formula  case  theory  remark  ionization potential [eV]
molybdenum disulfide  2D sheet, parallel bilayer, S-on-S stacking  r2SCAN+rVV10  -  5.90
gallium selenide  2D sheet, double layer, 180° relative rotation, Se facing a hollow of the other layer  r²SCAN  -  5.71
cadmium bromide  2D sheet, bilayer, 0° twist, Br atop Cd  PBE+D3(BJ)  -  7.20
tungsten ditelluride  2D sheet  HSE  -  5.02
Ga$_{2}$TeSe  2D sheet, bilayer, 0° twist, Te atop Ga  HSE  doubtful  5.93
WSeTe  2D sheet  vdW-DF  doubtful  5.59
molybdenum ditelluride  2D sheet, parallel bilayer, Te-on-Te stacking  rev-vdW-DF2  -  5.08
InTe  sheet  PBE+D3(BJ)  -  5.46
germanium selenide  2D sheet, 180°-twisted bilayer, Ge-on-Ge stacking  r²SCAN  doubtful  5.73
BP  sheet, two layers, parallel, B over B  revTPSS  -  4.87
SbGaSe$_{2}$S  2D sheet, parallel bilayer, Se-on-Se stacking  DFT-LDA  doubtful  5.31
platinum diselenide  2D sheet  PW91  -  5.70
GST124  2D sheet, 180°-twisted bilayer, Te-on-Te stacking  rev-vdW-DF2  doubtful  4.41
lead iodide  2D sheet, 180°-twisted bilayer with I directly above non-interfacial I  PBE+D3(BJ)  -  6.25
MoSeTe  2D sheet, bilayer, 180° twist, Te on top of Mo  revPBE  doubtful  5.41
PtSSe  2D sheet, bilayer, 180° twist, Se on top of Pt  DFT-LDA  doubtful  6.10
PbBr2  sheet, two layers, parallel, Br over Pb  HSE06@PBE  -  7.50
tin dioxide  2D sheet, parallel bilayer, O-on-O stacking  r2SCAN+D3(BJ)  -  8.68
BiSbSe$_{2}$Te  2D sheet, 180°-twisted bilayer, Se-on-Se stacking  PBE+D3  -  5.41
WSSe  2D sheet, double layer, 180° relative rotation, S facing a hollow of the other layer  vdW-DF-cx  doubtful  4.55
SnBiSbTe4  sheet, two layers, parallel, Te over Te  PW91  -  4.80
ScBiSe2Te  sheet  DFT-LDA  doubtful  5.02
ZrAsBr  2D sheet  PBE+D3(BJ)  doubtful  5.24
Bi2SeTe2  sheet, two layers, parallel, Te over Se  DFT-LDA  doubtful  5.84
InGaS2  sheet  PBE+D3(BJ)  doubtful  6.55
InSbSe2Te  sheet, two layers, parallel, Te over a deeper Se  HSE  doubtful: the step to a band edge, which was taken from another method's bands, may not hold here  5.91
InGaSe2  sheet, two layers, parallel, Se over Ga  r2SCAN+D3(BJ)  doubtful  5.59
bismuth telluride  2D sheet, bilayer, 180° twist, Te on top of Bi  HSE06@PBE  doubtful  5.11
Bi$_{2}$Se$_{2}$Te  2D sheet, bilayer, 0° twist, Se atop Te  DFT-LDA  -  5.81
BiSbTe$_{3}$  2D sheet, parallel-stacked bilayer with Te directly above non-interfacial Te  PBE+D3(BJ)  doubtful  4.77
SnS2  sheet, two layers, parallel, S over S  PBE+D3(BJ)  -  6.74
Sc$_{2}$SeTe$_{2}$  2D sheet  PBE+D3(BJ)  doubtful  5.31